We ran ωB97M-V/SMD//B3LYP-D4 with no outer waters on the aqueous species WO3(H2SiO4)²⁻ (distorted trigonal bipyramidal, singlet, ligand bound by 2 O, protonated at O ×2; ligand, in any protonation state: silicate) and found that its IAO charge on W is 2.01 e, its Σq_IAO over the H2SiO4 ligand is -1.33 e, its avg. O(oxo) IAO charge is -0.90 e and its intrinsic atomic orbital (IAO) charge of the most positive hydrogen is 0.419 e.

We ran ωB97M-V/SMD//B3LYP-D4 with no outer waters on [WF6(H2O)] (solvent: water) (capped trigonal prismatic, singlet) and found that its IAO charge on W is 2.54 e, its IAO atomic charge averaged over the F ligands is -0.47 e, its total IAO partial charge of the H₂O ligand is 0.24 e and its intrinsic atomic orbital (IAO) charge of the most positive hydrogen is 0.456 e.

When [WO2(O2)(OH)]⁻(aq) (roughly trigonal bipyramidal, singlet, ligand bound by 2 O; ligand, in any protonation state: peroxide) is calculated with ωB97M-V/SMD//B3LYP-D4 with no outer waters, the IAO charge on W is 2.09 e, the Σq_IAO over the O2 ligand is -1.04 e, the avg. O(oxo) IAO charge is -0.81 e, the hydroxide ligand IAO charge is -0.43 e and the intrinsic atomic orbital (IAO) charge of the most positive hydrogen is 0.417 e.